DFT results

Compound  Symmetry  Theory  Bulk modulus [GPa]  measured
nickel scandium nitride (NiSc₄N₄)  I4/mmm, #139  r2SCAN  200  -
barium lanthanum copper oxide (BaLaCu₂O₆)  Fm3̄m, #225  r2SCAN  169  -
thallium barium indium oxide (TlBa₃In₂O₃)  Pmma, #51  r2SCAN  49  -
Sc2TcAl  Fm-3m  r2SCAN  115  -
TlAg₂Ga₃Al₄Se₁₂  P2₁, #4  r2SCAN  31  -
calcium lanthanum selenide (CaLaSe₂)  P4/mmm, #123  r2SCAN  63  -
titanium tantalum sulfide (Ti₄TaS₅)  P6̄m2, #187  PBEsol  167  -
Mg3W2Mo3N10  P63/mmc  r2SCAN  291  -
Zn3Al  Pm-3m  r2SCAN  88  -
lithium palladium hydride (LiPdH₃)  Pm3̄m, #221  PBEsol  95  -
K-Zn-Al compound KZn₁₂Al  Fm3̄c, #226  r2SCAN  75  -
vanadium phosphide (V₅P₉)  Cm, #8  r2SCAN  161  -
InZrSe₂S  P3̄m1, #164  r²SCAN+D3  32  -
Ba2Sn  Fm-3m  r²SCAN+rVV10  21  -
vanadium pentoxide  Pnma, #62  r²SCAN+D4  48  V2O5 (Pmmn): bulk modulus 50 GPa
barium niobium vanadium oxide (Ba₂NbVO₆)  I4/mmm, #139  r²SCAN+U  165  -
Ho-Zn-In compound Ho₂ZnIn₃  P3m1, #156  r2SCAN  69  -
aluminum vanadium oxide (Al₄V₂O₁₁)  R32, #155  r²SCAN+D4  78  -
TaSiAs  P4/nmm, #129  r2SCAN  170  -
lutetium pyrosilicate  P4₁2₁2, #92  r2SCAN  171  -
Sc₂SeS  R3m, #160  PBEsol  101  -
strontium manganese oxide (Sr₇Mn₄O₁₃)  P2₁/c, #14  r²SCAN+U  91  -
mercury iron oxide (Hg₃FeO₆)  P1̄, #2  r2SCAN  58  -
Gd-Fe-Ni-Cu compound GdFeNi₂Cu₂  Cmmm, #65  r2SCAN  137  -
lithium tin germanide (Li₆SnGe)  P4/mmm, #123  PBEsol  32  -
barium lanthanum titanium oxide (Ba₉La₂Ti₁₂O₃₆)  P3m1, #156  r2SCAN  122  -
Ti-Cu compound Ti₂Cu₃  I4/mmm, #139  r2SCAN  147  -
In6AsP5  P31m  r²SCAN+rVV10  69  -
Dy-Mg compound DyMg₃  Fm3̄m, #225  r2SCAN  43  -
strontium indium phosphide (SrIn₂P₂)  P6₃/mmc, #194  r2SCAN  57  -
AgCdSbSe₄  I4̄, #82  r²SCAN+rVV10  34  -
LiInGaGeAs  R3m, #160  r²SCAN+rVV10  59  -